Calculated properties

Calculations on the Re-doped (10-11)[1-210] symmetric tilt GB in hcp Ru (solute concentration at the boundary of 1 atom/0.66 nm²) with PBEsol (remark: the same calculation in r2SCAN missed its lab check) yield a solute segregation energy to the lowest-energy site from a substitutional site in bulk Ru (negative if bound) of -0.09 eV.